Q: What does DFT-r2SCAN give for B substituting for Si at the Σ9 (221)[1-10] symmetric tilt grain boundary in fluorite CoSi2 (substituting for Si 2.0 Å from the boundary plane, one solute atom per 1.27 nm²) (remark: not checked against measurements)?
A: The energy of the segregated solute minus that of the solute on a substitutional site in bulk CoSi2 is -1.17 eV.